DFT results

| Formula | Symmetry | Case | Theory | Remark | Result |
|---|---|---|---|---|---|
| wurtzite gallium(III) nitride | - | complex formed by a Ca atom occupying a Ga lattice site and a Fe atom occupying a Ga lattice site, charge -1, spin 5/2, about Cs symmetry, nucleus: Ga with 4 N at 1.90 to 1.96 Å, 3.21 Å from the atom with the most spin, mean of 2 alike | DD-PBE0 on HSE06 geometries | - | nuclear quadrupole coupling constant (NQCC) of gallium-69 -9.83 MHz; net unpaired spin inside the atomic Voronoi polyhedron 0.017 electrons |
| amorphous In-Zn-O with In:Zn = 1:5 | - | Zn atom (bonded to 4 O at 1.93 to 2.06 Å) (the lower in coupling of 2 such), defect-free, quenched sample 4 | r²SCAN with semicore states | such values missed their lab check; a learned potential made the glass | ⁶⁷Zn quadrupolar coupling constant C_Q 16.7 MHz |
| B-substituted In2O3 (Ia-3, 3.12% of In atoms replaced, dopant density 9.5×10²⁰ cm⁻³) | - | periodic array of neutral dopants, site beside 6 O, at the undoped r2SCAN lattice, site symmetry 1, no spin-orbit coupling | HSE06 on r²SCAN geometries | not checked against measurements; another form is close in energy, and other methods may prefer it; other states lie between the host-like edges | computed energy gap between the highest occupied and lowest unoccupied bands of the doped cell on the k-point mesh 2.320 eV |
| an O vacancy near the interface of SiO2 on Si(001) (model 3) | - | 5.7 Å into the amorphous SiO2 from interface 1, total charge 0, reaction: Si-Si + H2O → Si-OH + H-Si | r²SCAN + transition-state theory with a kT/h prefactor | one path at one site in one model; not checked against measurements | log10(k_forward [s⁻¹]), ZPE included, at 125 °C -3.1; log10(k_forward [s⁻¹]), ZPE included, at 400 °C 3.7; log10 of the reverse-reaction rate per second with zero-point vibrational energy correction, 125 °C -26.9; log10 of the reverse-reaction rate per second with zero-point vibrational energy correction, 400 °C -10.4 |
| the gas-phase oxidative addition Ru(C6H6) + GeH4 → RuH(C6H6)(GeH3) | - | - | ωB97M-V//ωB97X-D3(BJ) (ωB97X-V for some structures) | this method missed its lab check on transition metals' reaction enthalpies | heat of reaction ΔH at 298 K -170.6 kJ mol⁻¹; free enthalpy of reaction ΔrG at 100 °C and 1 bar -119.9 kJ mol⁻¹; free enthalpy of reaction ΔrG at 200 °C and 1 bar -105.7 kJ mol⁻¹; free enthalpy of reaction ΔrG at 300 °C and 1 bar -91.5 kJ mol⁻¹; free enthalpy of reaction ΔrG at 400 °C and 1 bar -77.5 kJ mol⁻¹ |
| metallic rhodium | Fm-3m, #225 | in shear on (001) along [110], other stresses relaxed | r²SCAN | past the first instability in r2SCAN | min. phonon freq. (14% shear strain, small-supercell q-points, excl. Γ acoustic modes, imaginary if < 0) -1.52 THz; min. phonon freq. (17.5% shear strain, small-supercell q-points, excl. Γ acoustic modes, imaginary if < 0) -3.03 THz |
| Ti_W in freestanding 1L WS2 (2H phase, biaxial strain ε = −2%) | - | - | HSE06 | such values missed their lab check | (0/1−) defect level above the top of the valence band 0.84 eV; (0/1−) defect level below the bottom of the conduction band 1.71 eV; (0/-1) transition level referenced to vacuum -5.19 eV; (1−/2−) defect level above the top of the valence band 1.84 eV; (1−/2−) defect level below the bottom of the conduction band 0.71 eV; (-1/-2) transition level referenced to vacuum -4.19 eV |
| the reaction WBr5* → WBr4* + Br* on Si-terminated tetragonal WSi2(112) precovered with 3.2 N(CH3)2 per nm² | - | 1.24 nm² cell | RPBE//rev-vdW-DF2 | the barrier may be too high, as the path starts above the reactants' lowest state; the surface itself rearranges; the layer rearranges into a higher form than its reference, and a lower one may exist; the reactant is unbound in this method, so this means little | activation energy from the adsorbed reactant 0.64 eV |
| polar orthorhombic hafnium dioxide | Pca21, #29 | complex formed by a Zr atom occupying a Hf lattice site and a Zr atom occupying a Hf lattice site, charge -1, spin 1/2, about C1 symmetry, nucleus: Hf with 7 O at 2.04 to 2.27 Å, 3.52 Å from the atom with the most spin | PBEsol on HSE06 geometries | the electron may be partly the host's own | net unpaired spin inside the atomic Voronoi polyhedron 0.003 electrons |
| reaction Ru(C6H6)(chd)* → Ru(cyclo[CCHCHCHCHCH])(chd)* + H* on Ru(10-15) | - | chd: 1,3-cyclohexadiene | rev-vdW-DF2 | this method missed its lab check; an adsorbate's ring lies on the surface, and has nearly left its metal | activation energy from the adsorbed reactant 0.24 eV |
| intermediate in the gas-phase formation of PtH(CH2CHCH2) and CH2CHCH2SiH2SiH3 from Pt(CH2CHCH2)2 and Si2H6 via ligand exchange | - | singlet, whose only reacting bonds are the old Pt-C and the new Pt-H | ωB97M-V//ωB97X-D3(BJ) | not checked against measurements | enthalpy relative to the separated reactants at 298 K -18.7 kJ mol⁻¹ |
| gaseous Ir(CH3S)F5 | - | - | ωB97X-D3(BJ) | spin-contaminated; a ground state's spin is unsure | magnitude of the dipole moment 7.85 D |
| zinc-blende gallium(III) phosphide | - | Cl atom occupying a P lattice site, neutral, Cl relaxed off the site, 1e20 defects/cm³ | PBEsol (partly with r²SCAN force constants) + T-matrix and Boltzmann transport | the same calculation in r2SCAN missed its lab check; rough, as an atom is too loosely held to be harmonic | average phonon-defect scattering rate at 0.5 THz due to the mass difference only 4.5e-05 ns⁻¹; average phonon-defect scattering rate at 1 THz due to the mass difference only 0.00080 ns⁻¹; average phonon-defect scattering rate at 1.5 THz due to the mass difference only 0.0050 ns⁻¹; average phonon-defect scattering rate at 2 THz due to the mass difference only 0.025 ns⁻¹; average phonon-defect scattering rate at 3 THz due to the mass difference only 0.19 ns⁻¹ |
| ligand-exchange pathway from WH2Br3 + AlH3 to WH3Br2 + AlH2Br in the gas phase | - | - | ωB97M-V//ωB97X-D3(BJ) | not checked against measurements; the saddle lies below the separated products; strong spin-orbit coupling is left out | activation enthalpy at 298 K relative to the separated reactants on the doublet surface -101.8 kJ mol⁻¹ |
| 2H-aluminium nitride | - | Cr atom occupying an Al lattice site, neutral, 3 unpaired electrons, 1e20 defects/cm³, averaged over directions | PBEsol (partly with r²SCAN force constants) + T-matrix and Boltzmann transport | the same calculation in r2SCAN missed its lab check; leaves out scattering by the defect's spin or reorientation; from a small supercell, whose images affect the defect strongly; the force constants are rough; sensitive to a small gap between the defect's levels | κL at 200 K 157 W/m·K; κL at 400 K 96.1 W/m·K; κL at 600 K 69.9 W/m·K |
| amorphous Ga2O3 | - | O atom (bonded to 3 Ga; 3.27 Å from the defect) at interstitial H (charge -1; as a hydroxyl; nearest metals Ga at 2.5 Å, Ga at 2.5 Å, Ga at 2.7 Å, Ga at 3.2 Å and Ga at 3.2 Å) | r²SCAN | not checked against measurements; a learned potential made the glass; metals trap two of the electrons; without the cell's charged background, about 0.2 eV higher per unit of positive charge; with the core hole its sign may differ | initial-state chemical shift of the O 1s binding energy from its mean in the defect-free film 0.68 eV; defect-induced initial-state shift in the O 1s binding energy of the same atom 0.07 eV |
| α-quartz silicon dioxide | P3221, #154 | complex formed by a S atom occupying an O lattice site and H in an interstitial position, in its lowest form at each charge | r²SCAN | not checked against measurements | algebraically smallest eigenvalue of Pij, the elastic dipole tensor, in the +1 charge state with EF at the valence-band edge (positive if the crystal expands) 1.4 eV; intermediate principal value of the elastic dipole tensor (positive = expansive) for charge state +1, Fermi level at the VBM 2.6 eV; most positive principal value of the elastic dipole tensor for charge state +1, Fermi level pinned at the VBM (positive for an expansive defect) 9.1 eV |
| AlSb (space group F-43m) doped with Be to 1.1×10²¹ cm⁻³ (6.25% substitution of Al) | - | periodic array of neutral dopants, at the undoped r2SCAN+rVV10 lattice, no spin-orbit coupling | HSE06 on r²SCAN geometries | this method missed its lab check | computed doped-minus-undoped band gap difference using the host-like band edges -0.053 eV |
| hexagonal lanthanum(III) oxide | P-3m1, #164 | complex formed by a N atom occupying an O lattice site and a Si atom occupying a La lattice site, charge +1, spin 1/2, on the O site with 6 La at a mean 2.73 Å, about Cs symmetry, nucleus: La with 6 O at 2.37 to 2.68 Å and 1 N at 2.69 Å, 2.69 Å from the atom with the most spin, mean of 2 alike | PBEsol on HSE06 geometries | this charge is never the stable one; the isotropic part lacks core polarization | isotropic HFCC for lanthanum-139 -17.1 MHz; anisotropic ¹³⁹La hyperfine coupling constant b (A∥ = a + 2b) 3.00 MHz |
| sphalerite zinc(II) selenide | - | complex formed by a vacancy on the Zn sublattice and H in an interstitial position, charge -1, atom: Se with 3 Zn at 2.39 to 2.40 Å, 2.3 Å from the defect | r²SCAN | - | ground-state Bader charge of Se -0.76 e; change in Se Bader charge relative to the perfect crystal 0.04 e |
| free-standing rutile (P42/mnm) TiO2(110) slab with 6 cation layers | - | 2×1 cell, bare, doped with 1 Ge for Ti per 38 Å² cell, dopants in the second cation layer | r²SCAN+rVV10 | this method missed its lab check | E_seg of Ge from mid-film, negative = favorable -0.017 eV per Ge |
| B(OH)2-OSi(OH)3 + OH⁻ reaction in water (B–O cleavage, borosilicate glass cluster model) | - | 2 further explicit waters, etchant at 1 mol/L, associative path | ωB97M-V/C-PCM//B3LYP-D4 | this method missed its lab check; the change with temperature is unreliable | log10(k_Eyring/s⁻¹) per bond at 80 °C with 1 mol/L etchant 4.8 |
| diffusion of the pair of substitutional S and a vacancy on Al sites along the coincidence interface of Al3Sc(111) with Ti-terminated TiN(111) | - | matched at 1:4 surface cells, rotated by 0°, TiN strained by -3.4% and -3.4% | r²SCAN | this method missed its lab check; an idealized interface | energy change on moving the defect from bulk Al3Sc to the boundary (negative if energetically favourable) -0.47 eV |
| perovskite GdScO3 | - | (110) film at -2% biaxial strain, space group Pnma, pseudocubic axes a ≤ b | LDA | not checked against measurements | a 3.930 angstrom; b-axis lattice constant 3.930 angstrom; lattice parameter c 3.826 angstrom; Vf.u. 59.02 Å³; ⟨B–X–B⟩ angle (B = octahedral cation, X = bridging anion) 141.1 degrees; largest deviation of α, β or γ from 90° 3.0 degrees |